face-centered cubic Al, at 5 GPa by TM -> N(E) within ~0.2 eV of EF 0.367 states/eV per atom, ⟨vF⟩ 14.42 10⁵ m/s, ΔH relative to BCC -117.9 meV/atom